First-principles data

| Crystal | Symmetry | measured | Method | Result |
|---|---|---|---|---|
| monoclinic HfV2MoO10 | Pc, no. 7 | - | HSE06 | calculated direct gap E_g^dir 3.62 eV |
| wurtzite InSb | P63mc, no. 186 | InSb (cubic, F-43m): band gap 0.18 eV (300 K) | HSE06 | calculated direct gap E_g^dir 0.37 eV; calculated fundamental gap including spin–orbit effects 0.11 eV |
| PbTaSbO6 | P312 | - | HSE06 | calculated direct gap E_g^dir 3.13 eV; calculated fundamental gap including spin–orbit effects 3.08 eV |
| monoclinic NaAgAuTaO4 | P2/c, no. 13 | - | HSE06 | calculated direct gap E_g^dir 2.94 eV; calculated fundamental gap including spin–orbit effects 2.67 eV; theoretical density 8.14 g/cm^3; ΔE vs. competing phases 32 meV atom⁻¹ |